Simulation summary

RPBE predicts that Ta₅WN₃ (space group Cm, #8) (remark: doubtful: it includes the strain energy of another functional's geometry) has a formation enthalpy of -0.7 eV/atom. PET-OMat-S (machine-learned potential) gives Ni₅Se₈ (space group C2/m, #12) a formation enthalpy of -0.3 eV/atom. GGA-PBE predicts that SmCo₄Cd₂ (space group Fmmm, #69) has a formation enthalpy of 0.1 eV/atom. GGA-PBE gives Te₃MoO₁₂ (space group P4/m, #83) a formation enthalpy of -1.0 eV/atom. GGA-PBE predicts that a sheet of MgHgCl₄ has a formation enthalpy of -1.2 eV/atom. WC predicts that MoCrN (space group P4/nmm, #129) (remark: doubtful: it includes the strain energy of another functional's geometry) has a formation enthalpy of -0.5 eV/atom. GGA-PBE predicts that a sheet of Hf₂Se₃S (remark: doubtful: it includes the strain energy of another functional's geometry) has a formation enthalpy of -1.4 eV/atom. r2SCAN meta-GGA gives Sr3HfMn2O9 (space group P4mm) a formation enthalpy of -3.0 eV/atom. PET-OMat-S (machine-learned potential) gives CrReS₄ (space group P2/m, #10) a formation enthalpy of -0.4 eV/atom. DFT-LDA predicts that TaHf₂C₃ (space group Immm, #71) (remark: doubtful: it includes the strain energy of another functional's geometry) has a formation enthalpy of -1.0 eV/atom. LAK gives bismuth scandium oxide (space group R3c, #161) (remark: doubtful: it includes the strain energy of another functional's geometry) a formation enthalpy of -2.6 eV/atom. LAK gives K2GeBr6 (space group P4/mnc) (remark: doubtful: it includes the strain energy of another functional's geometry) a formation enthalpy of -1.4 eV/atom.